First-principles data

Formula  Space group  Theory  Remark  Mixing enthalpy with respect to Cmm2 Sn2Si5C and Cmm2 Sn2Ge5C [meV atom⁻¹]
Sn2SiGe4C  Cm, #8  HSE06  doubtful: it includes the strain energy of another functional's geometry  -13.89